First-principles data

| formula | symmetry | system | functional | mean lattice thermal conductivity in grains of 50 nm at 300 K by the Boltzmann equation in r2SCAN, with one element's mass changed [W/(m K)] |
|---|---|---|---|---|
| MgIn2Se2S2 | R-3m | temperature: 300, grain: 50, mass of: S, mass: 79.0 | Boltzmann equation in r²SCAN+rVV10, with S's mass set to 79 | 3.23 |